Simulation summary

* Au2 In1 Zr3 (P4/mmm): r²SCAN-L density of states within about 0.2 eV of the Fermi level 0.915 states/eV per atom
* Hf4AuAsO2 (P-6m2): TASK density of states within about 0.2 eV of the Fermi level 0.454 states/eV per atom